Calculated properties

LuNiBN [P4/nmm, No. 129] was studied in DFT-r2SCAN, where its density equals 9.98 g/cc, its energy relative to competing phases equals -10 meV/atom, its cohesive energy per atom equals 6.21 eV per atom and its electronic DOS g(E_F) equals 0.29 per eV per atom. Within DFT-PBEsol, NbSe [P-6m2] is found to have a density of 8.24 g/cc and an electronic DOS g(E_F) of 0.69 per eV per atom.